compound	space group	system	method	remark	result
RhSi	Pnma	Re on Rh's site	optB86b-vdW on r²SCAN geometries	not checked against measurements	defect formation energy of dissolved Re, chemical potentials fixed by bulk Re and bulk Rh 1.59 eV
Ge vacancy near the SiO₂/Si₀.₅Ge₀.₅(001) interface (Si₀.₅Ge₀.₅ strained to Si)	-	at a depth of 2.0 Å in the Si₀.₅Ge₀.₅ from interface 2, with 1 Ge + 3 Si as nearest neighbors	HSE06	one site in one model; the defect moves or rebonds away from this site	spin-only total magnetic moment of the supercell, charge state -1 1 Bohr magnetons; d_min(Si–Si) across the vacancy, q = -1 2.38 angstrom; maximum on-site spin moment from Hirshfeld partitioning, on Si, charge state -1 0.50 Bohr magnetons
bare α-quartz SiO2(0001), closed by siloxane bridges	-	reaction BCl3 → BCl2* + Cl* (dissociative adsorption), 1.44 nm² cell	HSE06-D3(BJ)//r²SCAN+rVV10 with a ωB97M-V cluster correction	r2SCAN+rVV10 missed its lab check on barriers; another bond may react more easily; may be largely strain	reverse activation energy 0.42 eV
amorphous indium tungsten oxide (In:W = 5:1 in atomic ratio) with interstitial hydrogen	-	structure 4, 165 atoms per cell	DD-PBE0 + transition-state theory with r²SCAN prefactors	a learned potential made the glass; the activation energy is too high, to judge by measurements on In-Ga-Zn oxides	log10 D (cm²/s) at 100 °C, E_F at the CBM, with trapping in charge state -1 -22.4; log10 D (cm²/s) at 200 °C, E_F at the CBM, with trapping in charge state -1 -17.8; log10 D (cm²/s) at 300 °C, E_F at the CBM, with trapping in charge state -1 -14.7; log10 D (cm²/s) at 400 °C, E_F at the CBM, with trapping in charge state -1 -12.6